{"formula": "Cr₃FeCo₈", "sg": "Cm, no. 8", "xc": "r2SCAN", "remark": "doubtful: a missing or small moment may come from starting with too little spin, or none", "formation energy [eV/atom]": 0.34}
{"formula": "Sr2PrSbO6", "sg": "P21/c", "xc": "r2SCAN", "formation energy [eV/atom]": -2.95}
{"formula": "K₂CuBrCl₆", "sg": "I4/mmm, no. 139", "xc": "TM", "formation energy [eV/atom]": -1.06}
{"formula": "U₂Ir₂Tl", "sg": "P4/mbm, no. 127", "xc": "PBEsol", "formation energy [eV/atom]": -0.23}
{"formula": "bismuth oxide", "sg": "Pbcn, no. 60", "experimental value": "Bi2O3 (P21/c): formation enthalpy -573.9 kJ/mol, or -1.19 eV/atom", "xc": "r²SCAN+D4", "remark": "doubtful: it includes the strain energy of another functional's geometry", "formation energy [eV/atom]": -1.31}
{"formula": "LaBiO₄", "sg": "P2₁/c, no. 14", "xc": "HSE06", "formation energy [eV/atom]": -1.99}
{"formula": "ordered Hf₀.₅Zr₀.₅N", "sg": "P6̄m2, no. 187", "xc": "r2SCAN", "formation energy [eV/atom]": -1.96}
{"formula": "CaAuGa", "sg": "C2/m, no. 12", "xc": "PBEsol", "formation energy [eV/atom]": -0.70}
{"formula": "Hf₄NbS₁₀", "sg": "C2/m, no. 12", "case": "nanosheet, 1 layer", "xc": "r²SCAN+D3(BJ)", "formation energy [eV/atom]": -1.65}
{"formula": "PdNb₂S₄Se₂", "sg": "C2/m, no. 12", "case": "nanosheet, 1 layer", "xc": "HSE06+D3(BJ)", "remark": "doubtful: it includes the strain energy of another functional's geometry", "formation energy [eV/atom]": -0.82}
{"formula": "Mg2AsP7", "sg": "P1", "xc": "PET-OMat-S (machine-learned potential)", "formation energy [eV/atom]": -0.31}
{"formula": "BeZnS2", "sg": "Pmc21", "xc": "r²SCAN+D3(BJ)", "remark": "doubtful: it includes the strain energy of another functional's geometry", "formation energy [eV/atom]": -1.12}
{"formula": "Ba5Sr2", "sg": "R-3m", "xc": "SevenNet-0 (machine-learned potential)", "formation energy [eV/atom]": 0.00}
{"formula": "ordered W₀.₂₅Mo₀.₇₅P₁.₅Sb₀.₅", "sg": "Cm, no. 8", "xc": "HSE06", "formation energy [eV/atom]": -0.36}
{"formula": "MgGaAlSe₂Te₂", "sg": "P1, no. 1", "xc": "PBEsol", "formation energy [eV/atom]": -0.66}
{"formula": "Cs₂MgSnS₄", "sg": "I4̄2m, no. 121", "xc": "MACE-MPA-0 (machine-learned potential)", "formation energy [eV/atom]": -1.01}
{"formula": "LaNiCuAl₂", "sg": "P4/nmm, no. 129", "xc": "rMS-RPBEl", "remark": "doubtful: it includes the strain energy of another functional's geometry", "formation energy [eV/atom]": -0.45}
{"formula": "La₂YIn₃S₆", "sg": "C2/m, no. 12", "xc": "SevenNet-l3i5 (machine-learned potential)", "formation energy [eV/atom]": -1.41}
{"formula": "SrLaIr₂Ga₂", "sg": "P3̄m1, no. 164", "xc": "vdW-DF-cx", "remark": "doubtful: it includes the strain energy of another functional's geometry", "formation energy [eV/atom]": -0.59}
{"formula": "V₃Cr₂W₃", "sg": "Fmmm, no. 69", "xc": "mBEEF", "remark": "doubtful: it includes the strain energy of another functional's geometry", "formation energy [eV/atom]": 0.02}
{"formula": "CuBiSeTe", "sg": "R-3m", "xc": "TM", "remark": "doubtful: it includes the strain energy of another functional's geometry", "formation energy [eV/atom]": -0.17}
{"formula": "ordered FeAsTe₀.₅Se₀.₅", "sg": "P1̄, no. 2", "xc": "mBEEF", "remark": "doubtful: it includes the strain energy of another functional's geometry", "formation energy [eV/atom]": -0.27}
{"formula": "Mg2GaPN4", "sg": "Pmn21", "xc": "LDA", "remark": "doubtful: it includes the strain energy of another functional's geometry", "formation energy [eV/atom]": -1.09}
{"formula": "Sn₂Ge₂RuP₄", "sg": "P1, no. 1", "xc": "LDA", "remark": "doubtful: it includes the strain energy of another functional's geometry", "formation energy [eV/atom]": -0.15}
{"formula": "TaNb₂W₂Mo", "sg": "Amm2, no. 38", "xc": "HSE06", "remark": "doubtful: it includes the strain energy of another functional's geometry", "formation energy [eV/atom]": -0.08}
{"formula": "Hf₂PtS₆", "sg": "C2/m, no. 12", "xc": "LDA", "remark": "doubtful: it includes the strain energy of another functional's geometry", "formation energy [eV/atom]": -1.25}
{"formula": "LaAlSi2", "sg": "P-3m1", "xc": "BEEF-vdW", "remark": "doubtful: it includes the strain energy of another functional's geometry", "formation energy [eV/atom]": -0.50}
{"formula": "NbVO5", "sg": "P21/m", "xc": "OFR2", "remark": "doubtful: it includes the strain energy of another functional's geometry", "formation energy [eV/atom]": -2.54}
{"formula": "PdTe₅", "sg": "P2/m, no. 10", "xc": "r²SCAN-L", "remark": "doubtful: it includes the strain energy of another functional's geometry", "formation energy [eV/atom]": -0.12}
{"formula": "Rb₃TcO₄", "sg": "I4̄2m, no. 121", "xc": "vdW-DF2", "remark": "doubtful: it includes the strain energy of another functional's geometry", "formation energy [eV/atom]": -1.89}
{"formula": "K₄NiO₄", "sg": "C2/m, no. 12", "xc": "LDA", "remark": "doubtful: it includes the strain energy of another functional's geometry", "formation energy [eV/atom]": -1.48}
{"formula": "FeCoNi₂", "sg": "Pm, no. 6", "xc": "PBEsol", "remark": "doubtful: it relaxed to a cell whose proportions differ from the given one's by over 8%", "formation energy [eV/atom]": -0.01}